{"compound": "wurtzite BeS", "system": "under 8 GPa pressure", "measured": "BeS (F-43m) at ambient pressure: band gap 5.5 eV", "method": "mBEEF", "calculated energy gap [eV]": 4.15}
{"compound": "BiFeV", "space_group": "No. 194", "method": "PBEsol+DMFT", "calculated energy gap [eV]": 0.00}
{"compound": "Fe5SiAs", "space_group": "No. 123", "system": "(001) plane strained biaxially by -1%", "method": "PBEsol", "calculated energy gap [eV]": 0.00}
{"compound": "Zn3CuMgO5", "space_group": "No. 44", "method": "HISS", "remark": "doubtful", "calculated energy gap [eV]": 2.52}
{"compound": "AgScSeTe", "space_group": "No. 166", "method": "PBEsol", "calculated energy gap [eV]": 0.96}
{"compound": "AuB3", "space_group": "No. 187", "method": "r²SCAN", "calculated energy gap [eV]": 0.00}
{"compound": "AgCu2Au3", "space_group": "No. 12", "method": "HSEsol", "calculated energy gap [eV]": 0.00}
{"compound": "Fe5Ge", "space_group": "No. 164", "method": "optPBE-vdW", "calculated energy gap [eV]": 0.00}
{"compound": "LaAuO2", "space_group": "R-3m", "method": "GW (G0W0@r2SCAN)", "calculated energy gap [eV]": 3.60}
{"compound": "Cd3BeS2Se2", "space_group": "No. 160", "method": "HSE06", "calculated energy gap [eV]": 1.84}
{"compound": "Zn3MnTe4", "space_group": "No. 111", "system": "(110) plane strained biaxially by +0.8%", "method": "revM11", "calculated energy gap [eV]": 6.37}
{"compound": "CrRb2H5", "space_group": "No. 123", "method": "HSE06", "remark": "not the ground state", "calculated energy gap [eV]": 3.20}
{"compound": "NiGa", "space_group": "Cmcm", "method": "HISS", "calculated energy gap [eV]": 0.00}
{"compound": "GaAlZn3CdAg2S8", "space_group": "No. 1", "method": "HSE06", "calculated energy gap [eV]": 2.92}
{"compound": "SnCdSe2", "space_group": "No. 123", "system": "fixed PbSnSe2 cell", "method": "HSE06", "calculated energy gap [eV]": 0.00}
{"compound": "ZnLiRbF6", "space_group": "No. 149", "system": "fixed RbLiHgF6 cell", "method": "LDA+U", "remark": "doubtful: a missing or small moment may come from starting with too little spin, or none", "calculated energy gap [eV]": 0.00}